According to derived from the RPA on the volume (on r²SCAN's orbitals), tetragonal In2Ba3O6 (space group I4/mmm) has a density calculated in the random-phase approximation of 6.44 g cm⁻³.

At the HSE06 level, monoclinic AlPSe2S2 (space group C2) shows a theoretical E_gap of 3.3 eV.